Calculated properties

Si(110) with H termination away from the reaction site, reaction Cl* + H* → HCl(g) (recombinative desorption) at two top atoms that face each other across a trough (Si-Cl and Ge-H), 1.25 nm² slab cell
functional: r²SCAN+rVV10
d(Cl–H) at the TS (bond formed): 1.35 Å
TS bond length of the Ge–H bond that is cleaved: 2.19 Å
TS bond length of the Si–Cl bond that is cleaved: 3.22 Å
minimum possible magnitude of the imaginary frequency at the saddle point: 163 cm^-1